Relaxed structures from a DFT study of the etch step *Cu + *OH + HCl(g) → *Cu-Cl + H2O(g) (HCl turning OH into H2O; once the site has reacted with 1 HCl) on bare Cu2O(111)

They can include metastable forms, forms that only their symmetry keeps from distorting, and reference structures, such as a clean host or a free molecule. Many lattices were held, and may come from another functional. Learned potentials proposed many of the starting structures, and made any amorphous part.

A slab (2 Cl, 64 Cu, 2 H and 32 O atoms), relaxed in r2SCAN+rVV10 with the first 48 atoms held:
100
Lattice="11.9648 0 0 -5.9824 10.3618 0 0 0 25" pbc="T T F"
O 3.5 1.739 6
O 9.482 1.739 6
O 0.509 6.92 6
O 6.491 6.92 6
Cu -1.04 2.603 6.627
Cu 4.942 2.603 6.627
Cu -4.031 7.784 6.627
Cu 1.951 7.784 6.627
Cu 3.378 0.077 6.687
Cu 9.361 0.077 6.687
Cu 2.124 2.662 6.716
Cu 8.107 2.662 6.716
Cu 0.387 5.258 6.687
Cu 6.369 5.258 6.687
Cu -0.867 7.843 6.716
Cu 5.116 7.843 6.716
O 0.505 3.472 7.111
O 6.487 3.472 7.111
O -2.486 8.653 7.111
O 3.496 8.653 7.111
Cu -2.011 4.684 7.224
Cu 3.971 4.684 7.224
Cu -5.002 9.865 7.224
Cu 0.98 9.865 7.224
O -0.15 0.395 8.472
O 5.833 0.395 8.472
O -3.141 5.576 8.472
O 2.841 5.576 8.472
Cu 0.05 3.676 8.914
Cu 6.032 3.676 8.914
Cu -2.941 8.857 8.914
Cu 3.041 8.857 8.914
Cu 1.334 1.229 9.211
Cu 4.325 1.218 9.158
Cu 7.316 1.229 9.211
Cu 10.307 1.218 9.158
Cu -1.658 6.41 9.211
Cu 1.334 6.399 9.158
Cu 4.325 6.41 9.211
Cu 7.316 6.399 9.158
Cu 2.772 3.872 9.252
Cu 8.754 3.872 9.252
Cu -0.219 9.053 9.252
Cu 5.763 9.053 9.252
O 2.842 2.11 9.836
O 8.824 2.11 9.836
O -0.149 7.291 9.836
O 5.833 7.291 9.836
O 5.77 3.825 10.729
O -0.181 3.914 10.725
O -3.296 8.985 10.733
O 2.69 8.983 10.731
Cu 1.193 9.915 11.321
Cu -4.767 9.955 11.326
Cu 5.752 2.103 11.408
Cu -0.26 2.21 11.439
Cu 1.323 4.763 11.403
Cu -1.805 9.862 11.388
Cu 4.176 9.881 11.363
Cu 7.269 4.648 11.457
Cu -1.653 4.722 11.493
Cu 4.297 4.667 11.454
Cu -3.197 7.286 11.467
Cu 2.762 7.286 11.456
Cu 8.701 1.908 11.673
Cu 2.542 2.032 11.654
Cu 5.919 7.141 11.671
Cu -0.146 7.176 11.683
O 5.654 0.379 12.039
O 11.633 0.45 11.96
O -3.196 5.547 12.105
O 2.84 5.572 12.132
Cu -1.663 3.02 13.321
O 8.782 1.792 13.53
O 2.251 2.023 13.481
O -0.13 6.998 13.523
O 6.009 6.985 13.517
Cu 0.26 9.933 13.647
Cu 6.041 9.949 13.615
Cu 7.126 2.603 13.718
Cu 3.931 2.809 13.721
Cu -0.291 5.007 13.691
Cu 5.807 5.158 13.738
Cu 2.521 0.228 13.843
Cu 2.291 5.018 13.805
Cu -1.578 8.091 13.824
Cu 2.78 10.338 13.847
Cu -2.846 5.132 13.864
Cu 1.441 7.874 13.929
Cu -4.48 8.013 13.921
Cu 4.486 7.963 13.866
O 5.574 3.42 14.15
Cu 0.568 2.18 14.326
O 2.958 8.667 14.509
O -3.036 8.947 14.457
H 10.365 1.371 15.401
Cl 1.172 4.505 15.526
O -0.884 1.994 15.615
H -1.334 2.842 15.858
Cl -2.495 4.636 15.866

A slab (2 Cl, 64 Cu, 2 H and 32 O atoms), relaxed in r2SCAN+rVV10 with the first 48 atoms held:
100
Lattice="11.9648 0 0 -5.9824 10.3618 0 0 0 25" pbc="T T F"
O 3.5 1.739 6
O 9.482 1.739 6
O 0.509 6.92 6
O 6.491 6.92 6
Cu -1.04 2.603 6.627
Cu 4.942 2.603 6.627
Cu -4.031 7.784 6.627
Cu 1.951 7.784 6.627
Cu 3.378 0.077 6.687
Cu 9.361 0.077 6.687
Cu 2.124 2.662 6.716
Cu 8.107 2.662 6.716
Cu 0.387 5.258 6.687
Cu 6.369 5.258 6.687
Cu -0.867 7.843 6.716
Cu 5.116 7.843 6.716
O 0.505 3.472 7.111
O 6.487 3.472 7.111
O -2.486 8.653 7.111
O 3.496 8.653 7.111
Cu -2.011 4.684 7.224
Cu 3.971 4.684 7.224
Cu -5.002 9.865 7.224
Cu 0.98 9.865 7.224
O -0.15 0.395 8.472
O 5.833 0.395 8.472
O -3.141 5.576 8.472
O 2.841 5.576 8.472
Cu 0.05 3.676 8.914
Cu 6.032 3.676 8.914
Cu -2.941 8.857 8.914
Cu 3.041 8.857 8.914
Cu 1.334 1.229 9.211
Cu 4.325 1.218 9.158
Cu 7.316 1.229 9.211
Cu 10.307 1.218 9.158
Cu -1.658 6.41 9.211
Cu 1.334 6.399 9.158
Cu 4.325 6.41 9.211
Cu 7.316 6.399 9.158
Cu 2.772 3.872 9.252
Cu 8.754 3.872 9.252
Cu -0.219 9.053 9.252
Cu 5.763 9.053 9.252
O 2.842 2.11 9.836
O 8.824 2.11 9.836
O -0.149 7.291 9.836
O 5.833 7.291 9.836
O 5.793 3.912 10.731
O -3.218 9.049 10.743
O -0.255 3.77 10.761
O 2.737 8.908 10.759
Cu -4.78 9.878 11.314
Cu -1.696 9.959 11.307
Cu 1.266 4.6 11.394
Cu -1.732 4.655 11.45
Cu 7.285 4.755 11.431
Cu -3.18 7.33 11.433
Cu 1.318 9.913 11.378
Cu -0.276 2.061 11.472
Cu 5.827 2.215 11.47
Cu 4.285 4.676 11.45
Cu 2.754 7.194 11.467
Cu 4.201 9.771 11.498
Cu 2.95 1.978 11.659
Cu 8.788 2.058 11.664
Cu -0.206 7.002 11.665
Cu 5.87 7.351 11.665
O 5.808 0.452 11.997
O 11.661 0.326 12.113
O 2.745 5.449 12.095
O -3.181 5.608 12.098
Cu -0.282 9.57 13.388
O 3.105 1.815 13.489
O 8.755 1.994 13.497
O -0.196 6.597 13.475
O 5.906 7.462 13.502
Cu 0.775 0.18 13.659
Cu 4.184 8.081 13.727
Cu 8.594 0.196 13.788
Cu -1.552 2.733 13.84
Cu 4.477 3.001 13.805
Cu 7.25 3.04 13.775
Cu 5.886 5.65 13.848
Cu 1.515 2.593 13.949
Cu 2.853 5.582 13.935
Cu 3.146 0.045 14.024
Cu 8.556 5.329 13.951
Cu -1.569 7.722 14.02
Cu 1.186 7.696 13.98
Cu -4.432 8.182 13.982
O 5.849 3.96 14.439
O 2.614 8.831 14.517
O 0.011 3.44 14.636
Cu -1.058 5.322 14.591
O -2.879 8.746 14.719
H 2.691 8.744 15.48
H -0.01 3.271 15.59
Cl -2.721 4.893 15.981
Cl 2.446 5.969 15.957

A slab (2 Cl, 64 Cu and 31 O atoms), relaxed in r2SCAN+rVV10 with the first 48 atoms held:
97
Lattice="11.9648 0 0 -5.9824 10.3618 0 0 0 25" pbc="T T F"
O 3.5 1.739 6
O 9.482 1.739 6
O 0.509 6.92 6
O 6.491 6.92 6
Cu -1.04 2.603 6.627
Cu 4.942 2.603 6.627
Cu -4.031 7.784 6.627
Cu 1.951 7.784 6.627
Cu 3.378 0.077 6.687
Cu 9.361 0.077 6.687
Cu 2.124 2.662 6.716
Cu 8.107 2.662 6.716
Cu 0.387 5.258 6.687
Cu 6.369 5.258 6.687
Cu -0.867 7.843 6.716
Cu 5.116 7.843 6.716
O 0.505 3.472 7.111
O 6.487 3.472 7.111
O -2.486 8.653 7.111
O 3.496 8.653 7.111
Cu -2.011 4.684 7.224
Cu 3.971 4.684 7.224
Cu -5.002 9.865 7.224
Cu 0.98 9.865 7.224
O -0.15 0.395 8.472
O 5.833 0.395 8.472
O -3.141 5.576 8.472
O 2.841 5.576 8.472
Cu 0.05 3.676 8.914
Cu 6.032 3.676 8.914
Cu -2.941 8.857 8.914
Cu 3.041 8.857 8.914
Cu 1.334 1.229 9.211
Cu 4.325 1.218 9.158
Cu 7.316 1.229 9.211
Cu 10.307 1.218 9.158
Cu -1.658 6.41 9.211
Cu 1.334 6.399 9.158
Cu 4.325 6.41 9.211
Cu 7.316 6.399 9.158
Cu 2.772 3.872 9.252
Cu 8.754 3.872 9.252
Cu -0.219 9.053 9.252
Cu 5.763 9.053 9.252
O 2.842 2.11 9.836
O 8.824 2.11 9.836
O -0.149 7.291 9.836
O 5.833 7.291 9.836
O -0.237 3.736 10.73
O 5.713 3.948 10.715
O -3.162 8.933 10.749
O 2.637 9.054 10.707
Cu -1.706 9.932 11.337
Cu 4.234 4.834 11.377
Cu -4.676 9.732 11.444
Cu 4.163 9.825 11.411
Cu 1.228 10.025 11.409
Cu -0.215 2.036 11.492
Cu 5.757 2.257 11.455
Cu -1.706 4.605 11.454
Cu 1.223 4.602 11.49
Cu 7.243 4.677 11.476
Cu -3.17 7.226 11.468
Cu 2.684 7.364 11.458
Cu 2.818 1.891 11.668
Cu 8.785 2.129 11.681
Cu -0.142 7.099 11.674
Cu 5.697 7.249 11.664
O 11.727 0.23 11.972
O 2.683 5.617 12.02
O 5.711 0.531 12.052
O 8.764 5.499 12.134
O 2.827 1.651 13.496
O 8.84 2.208 13.517
O -0.066 6.822 13.501
O 5.592 7.227 13.498
Cu -0.445 9.753 13.548
Cu 2.775 4.601 13.602
Cu 1.182 2.715 13.686
Cu -1.297 2.892 13.698
Cu 7.19 3.024 13.728
Cu 0.108 4.89 13.705
Cu 8.694 0.393 13.772
Cu -0.206 0.604 13.77
Cu -2.551 5.16 13.831
Cu 5.51 5.399 13.791
Cu 1.265 8.03 13.835
Cu 7.271 7.955 13.768
Cu 4.054 8.209 13.754
Cu -2.989 10.21 13.849
Cu 4.243 2.733 13.878
Cu -1.621 7.717 13.932
O 5.649 3.709 14.398
O 2.608 9.072 14.394
O -3.132 8.521 14.467
Cl -1.46 4.609 15.557
Cl 0.154 1.431 15.655

A slab (2 Cl, 64 Cu and 31 O atoms), relaxed in r2SCAN+rVV10 with the first 48 atoms held:
97
Lattice="11.9648 0 0 -5.9824 10.3618 0 0 0 25" pbc="T T F"
O 3.5 1.739 6
O 9.482 1.739 6
O 0.509 6.92 6
O 6.491 6.92 6
Cu -1.04 2.603 6.627
Cu 4.942 2.603 6.627
Cu -4.031 7.784 6.627
Cu 1.951 7.784 6.627
Cu 3.378 0.077 6.687
Cu 9.361 0.077 6.687
Cu 2.124 2.662 6.716
Cu 8.107 2.662 6.716
Cu 0.387 5.258 6.687
Cu 6.369 5.258 6.687
Cu -0.867 7.843 6.716
Cu 5.116 7.843 6.716
O 0.505 3.472 7.111
O 6.487 3.472 7.111
O -2.486 8.653 7.111
O 3.496 8.653 7.111
Cu -2.011 4.684 7.224
Cu 3.971 4.684 7.224
Cu -5.002 9.865 7.224
Cu 0.98 9.865 7.224
O -0.15 0.395 8.472
O 5.833 0.395 8.472
O -3.141 5.576 8.472
O 2.841 5.576 8.472
Cu 0.05 3.676 8.914
Cu 6.032 3.676 8.914
Cu -2.941 8.857 8.914
Cu 3.041 8.857 8.914
Cu 1.334 1.229 9.211
Cu 4.325 1.218 9.158
Cu 7.316 1.229 9.211
Cu 10.307 1.218 9.158
Cu -1.658 6.41 9.211
Cu 1.334 6.399 9.158
Cu 4.325 6.41 9.211
Cu 7.316 6.399 9.158
Cu 2.772 3.872 9.252
Cu 8.754 3.872 9.252
Cu -0.219 9.053 9.252
Cu 5.763 9.053 9.252
O 2.842 2.11 9.836
O 8.824 2.11 9.836
O -0.149 7.291 9.836
O 5.833 7.291 9.836
O 5.688 3.671 10.732
O -0.333 3.972 10.685
O 2.854 9.01 10.742
O -3.306 9.083 10.722
Cu -1.698 9.815 11.306
Cu 5.797 1.951 11.43
Cu 4.238 4.588 11.424
Cu 7.146 4.599 11.403
Cu 2.806 7.291 11.41
Cu -3.315 7.371 11.405
Cu -4.755 10.03 11.388
Cu 4.289 10.014 11.359
Cu 1.176 4.748 11.451
Cu -1.812 4.79 11.462
Cu 1.34 9.774 11.468
Cu -0.293 2.341 11.564
Cu 2.602 2.029 11.673
Cu 8.824 1.986 11.681
Cu 5.754 7.053 11.665
Cu -0.278 7.314 11.68
O 2.771 5.549 12.014
O 8.568 5.63 12.004
O 5.803 0.22 12.088
O -0.237 0.586 12.076
O 2.305 1.949 13.507
O 8.949 1.864 13.515
O 5.73 6.745 13.496
O -0.382 7.3 13.521
Cu 5.617 9.725 13.524
Cu 4.721 0.212 13.643
Cu -1.617 3.215 13.576
Cu 0.886 3.27 13.6
Cu -0.385 5.339 13.587
Cu 7.245 2.56 13.733
Cu 9 0.039 13.784
Cu 4.025 2.562 13.817
Cu 5.675 4.923 13.758
Cu -2.98 5.306 13.766
Cu 2.242 5.374 13.777
Cu 1.301 8.034 13.764
Cu 2.346 0.162 13.949
Cu 4.258 7.773 13.909
Cu 7.128 7.861 13.943
Cu -1.967 8.173 13.895
O 5.641 3.198 14.274
O 2.835 8.723 14.429
O -3.491 8.849 14.601
Cl -2.142 4.553 15.544
Cl 1.39 4.59 15.547

A slab (2 Cl, 64 Cu and 31 O atoms), relaxed in r2SCAN+rVV10 with the first 48 atoms held:
97
Lattice="11.9648 0 0 -5.9824 10.3618 0 0 0 25" pbc="T T F"
O 3.5 1.739 6
O 9.482 1.739 6
O 0.509 6.92 6
O 6.491 6.92 6
Cu -1.04 2.603 6.627
Cu 4.942 2.603 6.627
Cu -4.031 7.784 6.627
Cu 1.951 7.784 6.627
Cu 3.378 0.077 6.687
Cu 9.361 0.077 6.687
Cu 2.124 2.662 6.716
Cu 8.107 2.662 6.716
Cu 0.387 5.258 6.687
Cu 6.369 5.258 6.687
Cu -0.867 7.843 6.716
Cu 5.116 7.843 6.716
O 0.505 3.472 7.111
O 6.487 3.472 7.111
O -2.486 8.653 7.111
O 3.496 8.653 7.111
Cu -2.011 4.684 7.224
Cu 3.971 4.684 7.224
Cu -5.002 9.865 7.224
Cu 0.98 9.865 7.224
O -0.15 0.395 8.472
O 5.833 0.395 8.472
O -3.141 5.576 8.472
O 2.842 5.576 8.472
Cu 0.05 3.676 8.914
Cu 6.032 3.676 8.914
Cu -2.941 8.857 8.914
Cu 3.041 8.857 8.914
Cu 1.334 1.229 9.211
Cu 4.325 1.218 9.158
Cu 7.316 1.229 9.211
Cu 10.308 1.218 9.158
Cu -1.658 6.41 9.211
Cu 1.334 6.399 9.158
Cu 4.325 6.41 9.211
Cu 7.316 6.399 9.158
Cu 2.772 3.872 9.252
Cu 8.754 3.872 9.252
Cu -0.219 9.053 9.252
Cu 5.763 9.053 9.252
O 2.842 2.11 9.836
O 8.824 2.11 9.836
O -0.149 7.291 9.836
O 5.833 7.291 9.836
O 5.693 3.674 10.733
O -0.332 3.976 10.685
O 2.86 9.011 10.743
O -3.314 9.081 10.72
Cu -1.703 9.812 11.296
Cu 5.799 1.952 11.426
Cu 4.242 4.589 11.425
Cu 7.151 4.601 11.406
Cu 1.18 4.748 11.448
Cu 2.812 7.29 11.407
Cu -3.318 7.372 11.411
Cu -4.757 10.035 11.388
Cu 4.295 10.017 11.356
Cu -1.81 4.79 11.468
Cu 1.344 9.77 11.466
Cu -0.297 2.347 11.565
Cu 2.604 2.032 11.674
Cu 8.818 1.984 11.679
Cu 5.752 7.053 11.664
Cu -0.287 7.31 11.679
O 2.774 5.55 12.013
O 8.571 5.631 12.012
O 5.801 0.216 12.072
O -0.236 0.593 12.08
O 8.94 1.86 13.514
O 2.304 1.962 13.51
O 5.72 6.759 13.497
O -0.398 7.302 13.519
Cu 5.596 9.733 13.527
Cu 4.715 0.223 13.624
Cu -1.624 3.211 13.577
Cu 0.879 3.274 13.598
Cu -0.392 5.34 13.598
Cu 7.238 2.563 13.731
Cu 8.988 0.038 13.787
Cu 4.024 2.574 13.818
Cu 5.67 4.937 13.756
Cu -2.988 5.293 13.774
Cu 2.234 5.386 13.774
Cu 1.284 8.037 13.762
Cu 4.242 7.78 13.91
Cu 7.12 7.873 13.94
Cu -1.977 8.183 13.894
Cu 2.343 0.175 13.951
O 5.64 3.212 14.273
O 2.816 8.723 14.433
O -3.501 8.861 14.599
Cl 1.344 4.627 15.537
Cl -2.184 4.523 15.558

A slab (2 Cl, 64 Cu and 31 O atoms), relaxed in r2SCAN+rVV10 with the first 48 atoms held:
97
Lattice="11.9648 0 0 -5.9824 10.3618 0 0 0 25" pbc="T T F"
O 3.5 1.739 6
O 9.482 1.739 6
O 0.509 6.92 6
O 6.491 6.92 6
Cu -1.04 2.603 6.627
Cu 4.942 2.603 6.627
Cu -4.031 7.784 6.627
Cu 1.951 7.784 6.627
Cu 3.378 0.077 6.687
Cu 9.361 0.077 6.687
Cu 2.124 2.662 6.716
Cu 8.107 2.662 6.716
Cu 0.387 5.258 6.687
Cu 6.369 5.258 6.687
Cu -0.867 7.843 6.716
Cu 5.116 7.843 6.716
O 0.505 3.472 7.111
O 6.487 3.472 7.111
O -2.486 8.653 7.111
O 3.496 8.653 7.111
Cu -2.011 4.684 7.224
Cu 3.971 4.684 7.224
Cu -5.002 9.865 7.224
Cu 0.98 9.865 7.224
O -0.15 0.395 8.472
O 5.833 0.395 8.472
O -3.141 5.576 8.472
O 2.841 5.576 8.472
Cu 0.05 3.676 8.914
Cu 6.032 3.676 8.914
Cu -2.941 8.857 8.914
Cu 3.041 8.857 8.914
Cu 1.334 1.229 9.211
Cu 4.325 1.218 9.158
Cu 7.316 1.229 9.211
Cu 10.307 1.218 9.158
Cu -1.658 6.41 9.211
Cu 1.334 6.399 9.158
Cu 4.325 6.41 9.211
Cu 7.316 6.399 9.158
Cu 2.772 3.872 9.252
Cu 8.754 3.872 9.252
Cu -0.219 9.053 9.252
Cu 5.763 9.053 9.252
O 2.842 2.11 9.836
O 8.824 2.11 9.836
O -0.149 7.291 9.836
O 5.833 7.291 9.836
O -0.262 3.847 10.723
O 5.684 3.773 10.727
O -3.259 9.006 10.734
O 2.775 9.002 10.731
Cu 4.211 4.763 11.263
Cu -4.737 9.948 11.326
Cu -1.712 9.872 11.292
Cu 5.765 2.061 11.435
Cu 7.201 4.614 11.369
Cu -3.25 7.281 11.396
Cu 4.247 9.934 11.373
Cu -0.258 2.163 11.484
Cu -1.742 4.668 11.463
Cu 1.205 4.67 11.494
Cu 2.742 7.298 11.456
Cu 1.287 9.836 11.462
Cu 2.662 1.892 11.676
Cu 8.802 2.002 11.679
Cu 5.759 6.989 11.676
Cu -0.259 7.244 11.68
O 8.685 5.531 11.99
O 5.757 0.33 12.078
O -0.239 0.433 12.078
O 2.705 5.562 12.075
Cu 3.183 4.358 13.44
Cu 5.902 9.446 13.399
O 2.408 1.565 13.5
O 8.861 1.898 13.513
Cu 1.088 2.999 13.483
O 5.685 6.519 13.496
O -0.329 7.179 13.525
Cu -1.643 3.121 13.634
Cu -0.385 5.264 13.598
Cu 8.917 0.064 13.721
Cu 1.293 8.053 13.708
Cu -1.063 10.144 13.689
Cu 7.152 2.525 13.839
Cu 8.711 5.23 13.807
Cu 4.274 7.679 13.806
Cu 4.041 2.246 13.997
Cu 5.572 4.723 13.968
Cu -1.941 7.906 14.033
Cu -3.522 10.151 13.991
Cu 7.123 7.529 14.083
O 2.88 8.71 14.275
O 5.556 3.01 14.552
O -3.486 8.512 14.74
Cl -0.121 3.715 15.207
Cl 8.393 4.962 15.838

A slab (2 Cl, 64 Cu and 31 O atoms), relaxed in r2SCAN+rVV10 with the first 48 atoms held:
97
Lattice="11.9648 0 0 -5.9824 10.3618 0 0 0 25" pbc="T T F"
O 3.5 1.739 6
O 9.482 1.739 6
O 0.509 6.92 6
O 6.491 6.92 6
Cu -1.04 2.603 6.627
Cu 4.942 2.603 6.627
Cu -4.031 7.784 6.627
Cu 1.951 7.784 6.627
Cu 3.378 0.077 6.687
Cu 9.361 0.077 6.687
Cu 2.124 2.662 6.716
Cu 8.107 2.662 6.716
Cu 0.387 5.258 6.687
Cu 6.369 5.258 6.687
Cu -0.867 7.843 6.716
Cu 5.116 7.843 6.716
O 0.505 3.472 7.111
O 6.487 3.472 7.111
O -2.486 8.653 7.111
O 3.496 8.653 7.111
Cu -2.011 4.684 7.224
Cu 3.971 4.684 7.224
Cu -5.002 9.865 7.224
Cu 0.98 9.865 7.224
O -0.15 0.395 8.472
O 5.833 0.395 8.472
O -3.141 5.576 8.472
O 2.841 5.576 8.472
Cu 0.05 3.676 8.914
Cu 6.032 3.676 8.914
Cu -2.941 8.857 8.914
Cu 3.041 8.857 8.914
Cu 1.334 1.229 9.211
Cu 4.325 1.218 9.158
Cu 7.316 1.229 9.211
Cu 10.307 1.218 9.158
Cu -1.658 6.41 9.211
Cu 1.334 6.399 9.158
Cu 4.325 6.41 9.211
Cu 7.316 6.399 9.158
Cu 2.772 3.872 9.252
Cu 8.754 3.872 9.252
Cu -0.219 9.053 9.252
Cu 5.763 9.053 9.252
O 2.842 2.11 9.836
O 8.824 2.11 9.836
O -0.149 7.291 9.836
O 5.833 7.291 9.836
O 5.688 3.757 10.728
O -0.291 4.07 10.695
O -3.312 8.99 10.74
O 2.886 9.005 10.751
Cu 5.809 1.998 11.309
Cu -1.744 9.798 11.313
Cu 4.245 4.651 11.448
Cu -1.831 4.757 11.432
Cu 1.234 4.806 11.435
Cu -3.321 7.233 11.361
Cu -4.732 10.023 11.36
Cu 4.315 10.008 11.364
Cu -0.305 2.389 11.457
Cu 7.137 4.626 11.492
Cu 2.827 7.3 11.459
Cu 1.389 9.831 11.465
Cu 8.586 2.034 11.66
Cu 2.558 2.165 11.672
Cu 5.908 7.131 11.671
Cu -0.141 7.467 11.684
O 5.777 0.249 11.956
O -0.222 0.64 11.98
O 8.622 5.515 12.142
O 2.778 5.564 12.097
Cu 4.776 0.928 13.406
Cu 10.098 3.073 13.377
O 8.466 2.047 13.494
O 2.082 2.29 13.478
O 6.076 6.977 13.512
O -0.084 7.782 13.512
Cu -2.583 6.416 13.616
Cu 5.875 9.997 13.576
Cu 0.648 3.538 13.681
Cu 8.936 0.293 13.774
Cu 6.763 2.719 13.786
Cu 5.646 5.212 13.822
Cu 1.662 8.365 13.774
Cu 2.389 0.51 13.917
Cu 3.726 2.981 13.948
Cu 2.413 5.63 13.901
Cu 4.612 8.008 13.913
Cu -4.504 8.131 13.958
Cu -1.682 8.595 13.963
Cu -0.239 6.082 14.305
O 3.232 9.002 14.432
O 5.324 3.568 14.492
O -3.234 9.241 14.614
Cl -0.99 4.177 15.096
Cl 1.833 5.903 15.892

A slab (2 Cl, 64 Cu and 31 O atoms), relaxed in r2SCAN+rVV10 with the first 48 atoms held:
97
Lattice="11.9648 0 0 -5.9824 10.3618 0 0 0 25" pbc="T T F"
O 3.5 1.739 6
O 9.482 1.739 6
O 0.509 6.92 6
O 6.491 6.92 6
Cu -1.04 2.603 6.627
Cu 4.942 2.603 6.627
Cu -4.031 7.784 6.627
Cu 1.951 7.784 6.627
Cu 3.378 0.077 6.687
Cu 9.361 0.077 6.687
Cu 2.124 2.662 6.716
Cu 8.107 2.662 6.716
Cu 0.387 5.258 6.687
Cu 6.369 5.258 6.687
Cu -0.867 7.843 6.716
Cu 5.116 7.843 6.716
O 0.505 3.472 7.111
O 6.487 3.472 7.111
O -2.486 8.653 7.111
O 3.496 8.653 7.111
Cu -2.011 4.684 7.224
Cu 3.971 4.684 7.224
Cu -5.002 9.865 7.224
Cu 0.98 9.865 7.224
O -0.15 0.395 8.472
O 5.833 0.395 8.472
O -3.141 5.576 8.472
O 2.841 5.576 8.472
Cu 0.05 3.676 8.914
Cu 6.032 3.676 8.914
Cu -2.941 8.857 8.914
Cu 3.041 8.857 8.914
Cu 1.334 1.229 9.211
Cu 4.325 1.218 9.158
Cu 7.316 1.229 9.211
Cu 10.307 1.218 9.158
Cu -1.658 6.41 9.211
Cu 1.334 6.399 9.158
Cu 4.325 6.41 9.211
Cu 7.316 6.399 9.158
Cu 2.772 3.872 9.252
Cu 8.754 3.872 9.252
Cu -0.219 9.053 9.252
Cu 5.763 9.053 9.252
O 2.842 2.11 9.836
O 8.824 2.11 9.836
O -0.149 7.291 9.836
O 5.833 7.291 9.836
O 5.75 3.669 10.742
O -0.221 3.986 10.701
O -3.362 9.004 10.707
O 2.812 9.096 10.74
Cu 1.209 9.826 11.319
Cu 5.691 1.945 11.439
Cu 4.313 4.617 11.421
Cu 7.217 4.575 11.422
Cu -3.291 7.296 11.404
Cu 2.836 7.378 11.412
Cu -1.837 9.752 11.446
Cu -4.763 10.023 11.369
Cu 4.283 10.032 11.385
Cu -1.72 4.763 11.465
Cu 1.284 4.783 11.461
Cu -0.197 2.35 11.569
Cu 2.712 1.984 11.676
Cu 8.938 2.044 11.684
Cu 5.772 7.054 11.665
Cu -0.138 7.313 11.683
O 2.873 5.63 11.994
O 8.659 5.563 12.037
O 5.657 0.21 12.084
O -0.236 0.595 12.079
O 2.527 1.868 13.507
O 9.164 1.953 13.527
O 5.735 6.757 13.497
O -0.11 7.3 13.525
Cu 5.839 9.737 13.531
Cu 6.733 0.22 13.647
Cu 1.126 3.216 13.57
Cu -1.38 3.272 13.608
Cu -0.117 5.339 13.607
Cu 4.23 2.565 13.745
Cu 2.475 0.046 13.78
Cu 7.443 2.566 13.817
Cu 5.792 4.935 13.761
Cu 2.482 5.303 13.762
Cu -2.747 5.383 13.79
Cu -1.793 8.038 13.752
Cu 7.209 7.788 13.906
Cu 4.335 7.867 13.946
Cu 1.469 8.18 13.904
Cu 9.115 0.166 13.962
O 5.832 3.21 14.281
O -3.325 8.728 14.42
O 2.993 8.852 14.613
Cl -1.824 4.64 15.542
Cl 1.704 4.519 15.552
